Simulation summary

AlGaP2Se8 (space group C2) | LDA | calculated smallest direct gap: 1.381 eV
GaAlO3 (space group Cm), +2% (001) biaxial strain | MACE-MPA-0 (machine-learned potential) | volume: 10.6 Å³ per atom